Computed values

[DFT (r2SCAN)] LuY15O24 in C2, No. 5, for T = 300 K: κph ∥ a = 10 W m⁻¹ K⁻¹, lattice thermal conductivity along the b axis = 11 W m⁻¹ K⁻¹, lattice thermal conductivity along the c axis = 11 W m⁻¹ K⁻¹